Calculated properties

Mo2WV2 (space group R-3m, no. 166) / hybrid DFT (HSE06) (remark: doubtful: it includes the strain energy of another functional's geometry) / energy of formation -0.13 eV/atom
Y4SiSe3 (space group I4/mmm, no. 139), (100) slab, t_film = 14.3 Å / DFT (r2SCAN) / density of states within about 0.2 eV of the Fermi level 0.381 states/eV per atom